DFT results

tetragonal CsO2 (space group I4/mmm), (001) surface, 17.9 Å film / PBE+D3(BJ) / work function: 4.11 eV
MoReS<sub>4</sub> (space group Cm, no. 8), 2D slab, 1 ML / LDA / work function: 4.75 eV
TaS<sub>2</sub>, 2D slab / revPBE / work function: 5.02 eV
L10 PtZn, (110) face, 18.3 Å slab / PBE / work function: 4.69 eV